Computed values

Pt2B (P63/mmc), +2.25% biaxial strain in the (0001) plane, other dimensions held / PBEsol / lowest optical phonon at the zone centre (negative if imaginary) 17.24 cm⁻¹
KBa₂PO (P4/mmm) / HSE06 / formation energy -1.4 eV per atom